NiBi2F8, free-standing 2D crystal by BEEF-vdW => ionization potential (IP) 7.68 eV
LuOBr, free-standing 2D crystal by LAK => ionization potential (IP) 7.55 eV
zircon GdVO4 (100) surface, t_film = 10.8 Å by r2SCAN => ionization potential (IP) 7.51 eV
RbBa2TaO5 (100) surface in Immm, t_film = 6.1 Å by r2SCAN => ionization potential (IP) 3.54 eV